Zn3F7 (Pmmm, no. 47)
functional: r2SCAN+rVV10
lowest principal plasma energy: 0.33 eV